{"compound": "VPd₅Au₂", "space_group": "I4/mmm", "system": "(100)-oriented surface, 9.8 Å film", "method": "r2SCAN meta-GGA", "electronic DOS in a window of about ±0.2 eV centered on the Fermi energy [states/eV per atom]": 0.708, "electron spin polarization in an energy window around EF [%]": 40.85, "maximum local spin moment [μB]": 1.698}
{"compound": "Hf₂WSi₂", "space_group": "P4/mbm", "method": "optPBE-vdW", "electronic DOS in a window of about ±0.2 eV centered on the Fermi energy [states/eV per atom]": 0.296}
{"compound": "Sc₆ZnBi₂", "space_group": "P-62m", "system": "(10-10)-oriented surface, 20.2 Å film", "method": "DFT-LDA", "electronic DOS in a window of about ±0.2 eV centered on the Fermi energy [states/eV per atom]": 1.665}
{"compound": "Mn₃Ge", "space_group": "P6₃/mmc", "system": "(10-11)-oriented surface, 15.0 Å film", "method": "r2SCAN meta-GGA", "electronic DOS in a window of about ±0.2 eV centered on the Fermi energy [states/eV per atom]": 0.718, "electron spin polarization in an energy window around EF [%]": -32.48, "maximum local spin moment [μB]": 4.098}
{"compound": "Mg2Ag3In", "space_group": "P-3m1", "system": "(10-10) surface, 16.2 Å film", "method": "HSE06 hybrid DFT", "electronic DOS in a window of about ±0.2 eV centered on the Fermi energy [states/eV per atom]": 0.257}
{"compound": "CaAu2GaAl", "space_group": "P4/nmm", "system": "(100) surface, 4.3 Å film", "method": "r2SCAN+SOC", "remark": "doubtful", "electronic DOS in a window of about ±0.2 eV centered on the Fermi energy [states/eV per atom]": 0.427}
{"compound": "LaZnAsN", "space_group": "R3m", "system": "(11-20)-oriented surface, 4.0 Å film", "method": "r2SCAN meta-GGA", "electronic DOS in a window of about ±0.2 eV centered on the Fermi energy [states/eV per atom]": 0.960}
{"compound": "Bi₃SeS₃", "space_group": "P2₁/m", "system": "(010)-oriented surface, 3.8 Å film", "method": "rev-vdW-DF2", "remark": "doubtful", "electronic DOS in a window of about ±0.2 eV centered on the Fermi energy [states/eV per atom]": 0.312}
{"compound": "IrPd₈", "space_group": "I4/mmm", "system": "(001)-oriented surface, 3.9 Å film", "method": "DFT (PBEsol)", "electronic DOS in a window of about ±0.2 eV centered on the Fermi energy [states/eV per atom]": 1.765}
{"compound": "Ti₂MoPd", "space_group": "Fm-3m", "method": "r2SCAN+SOC", "electronic DOS in a window of about ±0.2 eV centered on the Fermi energy [states/eV per atom]": 0.424, "⟨vF⟩ [10⁵ m/s]": 3.813}
{"compound": "RuCuAl₃", "space_group": "I4mm", "system": "(110)-oriented surface, 4.4 Å film", "method": "MVS", "electronic DOS in a window of about ±0.2 eV centered on the Fermi energy [states/eV per atom]": 0.447}
{"compound": "Co₃Zn₂Ge₂", "space_group": "R-3m", "system": "(0001)-oriented surface, 19.3 Å film", "method": "DFT (PBEsol)", "electronic DOS in a window of about ±0.2 eV centered on the Fermi energy [states/eV per atom]": 0.643}
{"compound": "Pt5Al", "space_group": "P4/mmm", "system": "(110) surface, 9.8 Å film", "method": "LDA+SOC", "electronic DOS in a window of about ±0.2 eV centered on the Fermi energy [states/eV per atom]": 1.079}
{"compound": "Zr₂TiSi₂", "space_group": "P4/mbm", "system": "(100)-oriented surface, 3.4 Å film", "method": "HISS", "electronic DOS in a window of about ±0.2 eV centered on the Fermi energy [states/eV per atom]": 0.650}
{"compound": "Ti₄TaRu", "space_group": "C2/m", "system": "(110)-oriented surface, 11.6 Å film", "method": "r2SCAN meta-GGA", "electronic DOS in a window of about ±0.2 eV centered on the Fermi energy [states/eV per atom]": 1.141}
{"compound": "Au₂CuZn₄", "space_group": "R-3m", "system": "(0001)-oriented surface, 20.4 Å film", "method": "BLYP", "electronic DOS in a window of about ±0.2 eV centered on the Fermi energy [states/eV per atom]": 0.262}
{"compound": "Ni₃In₄", "space_group": "C2/m", "system": "(110)-oriented surface, 7.8 Å film", "method": "HSE06 hybrid DFT", "remark": "doubtful", "electronic DOS in a window of about ±0.2 eV centered on the Fermi energy [states/eV per atom]": 0.460}
{"compound": "CrMoCN", "space_group": "P3m1", "method": "DFT-LDA", "electronic DOS in a window of about ±0.2 eV centered on the Fermi energy [states/eV per atom]": 0.482, "⟨vF⟩ [10⁵ m/s]": 4.208}
{"compound": "Ti₄NbGa₃", "space_group": "I4/mmm", "system": "(100)-oriented surface, 8.7 Å film", "method": "r2SCAN meta-GGA", "electronic DOS in a window of about ±0.2 eV centered on the Fermi energy [states/eV per atom]": 0.920}
{"compound": "SrAuP", "space_group": "Immm", "system": "(100)-oriented surface, 6.4 Å film", "method": "optB88-vdW", "electronic DOS in a window of about ±0.2 eV centered on the Fermi energy [states/eV per atom]": 0.318}
{"compound": "Ca₄Ag₂ZnGa", "space_group": "R-3m", "system": "(11-20)-oriented surface, 12.8 Å film", "method": "r2SCAN+D3(BJ)+SOC", "electronic DOS in a window of about ±0.2 eV centered on the Fermi energy [states/eV per atom]": 0.631}
{"compound": "Ti₂V₃C₄", "space_group": "C2/m", "system": "(001)-oriented surface, 12.7 Å film", "method": "HSE06 hybrid DFT", "electronic DOS in a window of about ±0.2 eV centered on the Fermi energy [states/eV per atom]": 0.370}
{"compound": "Ir₄Pt₅", "space_group": "I4/mmm", "system": "(100)-oriented surface, 4.1 Å film", "method": "r2SCAN meta-GGA", "electronic DOS in a window of about ±0.2 eV centered on the Fermi energy [states/eV per atom]": 1.602}
{"compound": "AgCu₂", "system": "(11-20) film, about 8 Å thick ({211} on the underlying cubic axes), with Rh for the outermost Ag", "method": "r2SCAN meta-GGA", "remark": "doubtful", "electronic DOS in a window of about ±0.2 eV centered on the Fermi energy [states/eV per atom]": 0.359}